First-principles data

We ran r²SCAN+rVV10 on a free-standing (111) film of 8 cation layers cut from monoclinic (P21/c) HfO2 (with 4 × (O replaced by 2 F) on each face per 49 Å² cell) (remark: not checked against measurements) and found that its effective coordination number (ECN) in cation layer 1 from the surface, top and bottom averaged is 6.3, its effective coordination number (ECN) in cation layer 2 from the surface, top and bottom averaged is 6.7, its effective coordination number (ECN) in cation layer 3 from the surface, top and bottom averaged is 6.7 and its effective coordination number (ECN) in cation layer 4 from the surface, top and bottom averaged is 6.8.

We ran r²SCAN+rVV10 on a substrate-free Hf$_{0.5}$Zr$_{0.5}$O$_2$ film 6 cation layers thick, cut parallel to the (010) plane of the antipolar Pbca crystal (uncapped, strained +1.5% along both in-plane axes, Hf and Zr each occupying every other cation plane, face indexed on a 10.0 × 5.2 × 5.1 Å lattice) (remark: not checked against measurements) and found that its effective CN in cation plane 1, counted from the surface of higher vacuum energy is 5.0, its effective CN in cation plane 2, counted from the surface of higher vacuum energy is 6.8, its effective CN in cation plane 3, counted from the surface of higher vacuum energy is 6.8, its effective CN in cation plane 4, counted from the surface of higher vacuum energy is 6.8, its effective CN in cation plane 5, counted from the surface of higher vacuum energy is 6.7 and its effective CN in cation plane 6, counted from the surface of higher vacuum energy is 5.1.

When an unsupported (001) nanosheet comprising 8 cationic layers of orthorhombic Pca21-ZrO$_2$ (polar axis along c, 2 × (O → 2 F) per face per 27 Å² cell, face polarity as cut) is calculated with r²SCAN+rVV10 (remark: not checked against measurements; the film left that phase as it relaxed, and what it became depends on the search), the effective coordination number in cation layer 1, counted from the positively polarized surface is 6.9, the effective coordination number in cation layer 2, counted from the positively polarized surface is 6.7, the effective coordination number in cation layer 3, counted from the positively polarized surface is 6.7, the effective coordination number in cation layer 4, counted from the positively polarized surface is 6.7, the effective coordination number in cation layer 5, counted from the positively polarized surface is 6.7 and the effective coordination number in cation layer 6, counted from the positively polarized surface is 6.7.